crystal; space group; method; result
KCrF3; C2/m; r2SCAN+U; VB1–VB2 splitting in the spin channel of the VBM 0.09 eV
TaPdPtCu; #119; DFT-r2SCAN; "shear modulus 82.7 GPa; Young modulus 222 GPa; lateral contraction ratio ν 0.35; ρ 15.5 g/cm^3; bulk modulus 239 GPa; universal anisotropy index (5G_V/G_R + K_V/K_R − 6) 1.6"
C9H5FN2O3; #14; r2SCAN+rVV10; "average volume of carbon atoms by Bader partitioning 9.7 Å³; average volume of hydrogen atoms by Bader partitioning 5.9 Å³; average volume of oxygen atoms by Bader partitioning 14.9 Å³; average volume of nitrogen atoms by Bader partitioning 11.2 Å³; average volume of fluorine atoms by Bader partitioning 15.0 Å³"
Ca7Ag3N2; Cmmm; DFT-r2SCAN; "R(450 nm) 37 %; R(550 nm) 32 %; R(633 nm) 26 %; R(650 nm) 26 %"
Cs2Be2O3; #14; DFT-r2SCAN; "magnitude of e²qQ/h at the Be site 1.54 MHz; maximum beryllium nuclear quadrupole resonance (NQR) frequency 0.776 MHz"
SrAg(SO4)2; #2; DFT-r2SCAN; net magnetization 0.00 μB per atom
KCuFe(PO4)2; #14; r2SCAN+U; "hole effective mass along the c axis 11 mₑ; m_h* along b 13 mₑ"
Au2AsTe; #8; r2SCAN+rVV10; "interband part of Im ε(ω) at a photon energy of 0.5 eV 25; interband part of Im ε(ω) at a photon energy of 0.75 eV 21; interband part of Im ε(ω) at a photon energy of 1 eV 23; interband part of Im ε(ω) at a photon energy of 1.25 eV 13; interband part of Im ε(ω) at a photon energy of 1.5 eV 12; interband part of Im ε(ω) at a photon energy of 2 eV 12"
Na3PdRh3O8; #166; DFT-r2SCAN; cell volume per atom 11.5 Å³ per atom
TiFeCo6; P4/mmm; DFT-r2SCAN; "ρλ product along the least favorable axis 13.1 ×10⁻¹⁶ Ω m²; transport spin polarization -15 %"
YNi4Ga6; P-6m2; DFT-r2SCAN; "perceptual lightness L* 80; redness (a*) 1; CIELAB b* 9; CIELAB chroma C* 9"
PBr5; Pbcm; r2SCAN+rVV10 shifted to the HSE06 gap; "threshold energy for direct absorption of 1 per micrometer 2.89 eV; theoretical absorption onset energy minus bandgap 0.11 eV; threshold energy for direct absorption of 10 per micrometer 2.95 eV; direct absorption coefficient at 589 nm 0.00 per μm; limiting efficiency of a 0.5-micrometre-thick solar cell based on the direct absorption spectrum 5.7 %"
HoErCBr2; #156; r2SCAN+rVV10; splitting of the top two valence bands 0.00 eV
ScIrGe; Pnma; DFT-r2SCAN; "bare plasma frequency ω_pl 1.82 eV; square root of the mean-square Fermi velocity 2.93 ×10⁵ m/s; electrical resistivity times electron MFP 46.6 ×10⁻¹⁶ Ω m²; ω_p,min 1.45 eV; plasma frequency along the direction where it is highest 2.06 eV; resistivity × MFP along the best axis 40.3 ×10⁻¹⁶ Ω m²"
Hf4GeSb7; #6; DFT-r2SCAN; "principal component of the electric field gradient at the germanium site -17.4 ×10²¹ V/m²; η_Q(Ge) 0.06; magnitude of e²qQ/h at the Ge site 82.4 MHz; maximum germanium nuclear quadrupole resonance (NQR) frequency 13.7 MHz"
LaAg10Zn2; #69; DFT-r2SCAN; "average volume of lanthanum atoms by Bader partitioning 22.8 Å³; average volume of silver atoms by Bader partitioning 18.9 Å³; average volume of zinc atoms by Bader partitioning 14.1 Å³"
NaZnSc(SO4)3; #161; DFT-HSE06; theoretical bandgap energy 6.46 eV
C20H20N10NiO2S4; #2; r2SCAN+rVV10; "principal component of the electric field gradient at the nickel site -15.7 ×10²¹ V/m²; η_Q(Ni) 0.33; magnitude of e²qQ/h at the Ni site 61.3 MHz; maximum nickel nuclear quadrupole resonance (NQR) frequency 31.2 MHz; principal component of the electric field gradient at the oxygen site -13.9 ×10²¹ V/m²; η_Q(O) 0.27"
Ni6RhIr; P-6m2; DFT-r2SCAN; "magnetic moment on the rhodium atom 0.99 Bohr magnetons; magnetic moment on the iridium atom 0.84 Bohr magnetons"
Ca6Mg2P; Fm-3m; DFT-r2SCAN; "λ at the reflectance dip 540 nm; minimum reflectance of the dip 38 %"
Y2Co(SO4)2(TeO3)2; #2; r2SCAN+U; "N_v at room temperature 4e+20 cm^-3; VB1–VB2 splitting in the spin channel of the VBM 0.15 eV; energy distance to the opposite-spin VBM 0.14 eV"
Y5Fe2Bi; #140; DFT-r2SCAN; theoretical bandgap energy 0.00 eV
TlCuSnTe3; P21/m; r2SCAN+rVV10; formation enthalpy -0.21 eV/atom
YAgP2S6; #163; r2SCAN+rVV10; "occupation n_4d per Ag atom 9.9; Ag 4d-band center vs. VBM (occupied states) -2.76 eV; occupation n_4d per Y atom 1.7; occupation n_3p per P atom 2.9; occupation n_3p per S atom 4.6; S 3p-band center vs. VBM (occupied states) -2.64 eV"